{"compound": "zircon-type ZrSiO4", "system": "zirconium vacancy defect (VZr), charge -3, spin 1/2, about Cs symmetry, nucleus: O with 1 Si at 1.63 Å and 2 Zr at 2.13 to 2.32 Å, 2.86 Å from the atom with the most spin, mean of 2 alike", "method": "HSE06 hybrid DFT", "remark": "this charge is never the stable one; the state is in doubt; the sign means little, as η is near 1", "nuclear quadrupole coupling constant of ¹⁷O [MHz]": 2.94, "EFG asymmetry parameter η": 0.93}
{"compound": "ion-pair dissociation of gaseous IF into I⁺ and F⁻ by electron impact", "method": "ωB97M-V//ωB97X-D3(BJ)", "remark": "not checked against measurements", "0 K thermochemical threshold energy [eV]": 9.64}
{"compound": "reduced-density amorphous InGaZnO4 (ρ = 5.24 g cm⁻³)", "system": "O atom (bonded to 2 In, 1 Ga and 1 Zn; 2.78 Å from the defect) at an O vacancy holding one H (charge +1; as H on metal; the missing O was bonded to 1 In, 1 Ga and 1 Zn; nearest metals Zn at 1.8 Å, In at 2.0 Å, Ga at 2.8 Å, Zn at 3.0 Å and Zn at 3.3 Å)", "method": "r2SCAN meta-GGA", "remark": "such values missed their lab check; a learned potential made the glass; the structure isn't a minimum in HSE06", "¹⁷O C_Q [MHz]": 3.32, "EFG asymmetry parameter η": 0.49}
{"compound": "CCHCHCHCCHC* → CCHCHCHC* + CHC* on Ni(111)", "method": "RPBE//rev-vdW-DF2", "remark": "not checked against measurements", "Δ_rE for separately adsorbed species [eV]": -0.55}
{"compound": "amorphous phase of In-Ga-Zn-O with 1:2:1 cation stoichiometry", "system": "Ga atom (neighbours O at 1.84, 1.87, 2.02 and 2.08 Å; H at 1.60 Å; nearest metal Ga at 3.08 Å; 1.6 Å from the defect) at interstitial H (charge -1; as H on metal; nearest metals Ga at 1.6 Å, Ga at 2.4 Å, Ga at 2.7 Å, Ga at 2.8 Å and Zn at 3.4 Å)", "method": "r2SCAN meta-GGA", "remark": "not checked against measurements; a learned potential made the glass; usually not the lowest form at this charge; without the cell's charged background, about 0.2 eV higher per unit of positive charge; with the core hole its sign may differ", "initial-state ΔBE(Ga 1s) vs. the Ga mean in the defect-free film [eV]": -0.33, "Ga 1s BE shift (initial state only, same atom, defective minus pristine) [eV]": -0.65}
{"compound": "8-formula-unit brookite TiO2 cell containing 2 Y in place of Ti and 1 vacant O site", "system": "lowest arrangement found, stress-free", "method": "r²SCAN+rVV10", "remark": "this method missed its lab check; the brookite cell is partly reconstructed; these methods wrongly put other TiO2 phases below rutile; the brookite cell's phonons weren't tested", "total-energy difference (this phase minus rutile) [meV per formula unit]": -159.7}
{"compound": "zero-bias junction of w-GaN(0001) with Si-terminated NiSi2(111) on both sides", "system": "8 cation planes thick, fluorite-type NiSi2 strained to fit the film, abrupt single-domain model, planes counted from the interface that the polarization points away from", "method": "r²SCAN+rVV10", "remark": "not checked against measurements", "out-of-plane polar displacement of cations relative to anions in cation layer 1 [Å]": 0.66, "out-of-plane polar displacement of cations relative to anions in cation layer 2 [Å]": 0.65, "out-of-plane polar displacement of cations relative to anions in cation layer 3 [Å]": 0.65, "out-of-plane polar displacement of cations relative to anions in cation layer 4 [Å]": 0.65, "out-of-plane polar displacement of cations relative to anions in cation layer 5 [Å]": 0.65, "out-of-plane polar displacement of cations relative to anions in cation layer 6 [Å]": 0.65}
{"compound": "OH-terminated amorphous SiO2 (4.1 OH nm⁻²)", "system": "reaction O-H* + HfCp(NMe2)3 → O-Hf(C5H5)(NMe2)2* + HNMe2 (HfCp(NMe2)3 = (cyclopentadienyl)tris(dimethylamido)hafnium) at a full inhibitor layer of (dimethylamino)trimethylsilane (bound by SiMe3(NMe2) + H* → SiC3H9* + C2H7N; 2.8 per nm²), 1.45 nm² cell", "method": "ωB97M-V//r²SCAN+rVV10", "remark": "not checked against measurements; one patch of a glass that a learned potential made; the slab has a lower form", "energy of the separated products relative to the separated reactants [eV]": 0.23}
{"compound": "cubic Rh", "space_group": "Fm-3m", "system": "Br at a vacancy trap site, vacancies in equilibrium, under 1 bar each of HBr and H2, if no compound forms", "method": "r²SCAN+rVV10 on rescaled r²SCAN geometries", "remark": "not checked against measurements", "common logarithm of the equilibrium Br-to-host atom ratio in solid solution at 100 °C": -48.9, "common logarithm of the equilibrium Br-to-host atom ratio in solid solution at 400 °C": -28.9, "common logarithm of the equilibrium Br-to-host atom ratio in solid solution at 800 °C": -19.5}
{"compound": "loss of one H atom from adsorbed CH3CH2CH3 to the W(110) surface, leaving CH3CH2CH2* and H*", "method": "rev-vdW-DF2", "carbon-hydrogen distance in the activated complex (bond being broken) [Å]": 1.55, "imaginary frequency of the transition state (magnitude, rigid slab) [1/cm]": 1002, "q_ads(TS), net Bader charge [e]": -0.37, "zero-point energy correction to the forward activation energy [eV]": -0.16}
{"compound": "ferroelectric orthorhombic HfO2", "system": "native oxygen interstitial (O_i), in its lowest form at each charge", "method": "HSE06 hybrid DFT", "remark": "not checked against measurements", "charge-state -2 relaxation volume, Fermi level pinned to the valence band edge [Å3]": 7.8, "relaxation volume for q = -2, E_F at the CBM [Å3]": 5.0, "∂E^f/∂ε_biax, (001) plane, tensile ε > 0, q = -2, E_F = VBM [meV/%]": -26, "strain derivative of the defect formation energy under uniaxial tension along [100], charge state -2, Fermi level at the VBM [meV/%]": 27}
{"compound": "CH3F(ads) → CH3(ads) + F(ads) on NiSi(111) with mixed Ni/Si termination", "method": "harmonic transition-state theory on r²SCAN+rVV10//rev-vdW-DF2", "remark": "the same calculation in rev-vdW-DF2 missed its lab check on barriers; a structure isn't fully relaxed", "lg(k_fwd/s⁻¹) at 200 °C": 9.1, "lg(k_fwd/s⁻¹) at 300 °C": 9.6, "lg(k_fwd/s⁻¹) at 400 °C": 10.0, "log10(k_rev/s⁻¹) at 300 °C, per site at unit coverages": -19.4, "reactive sticking coefficient at 300 °C (log10)": -2.2}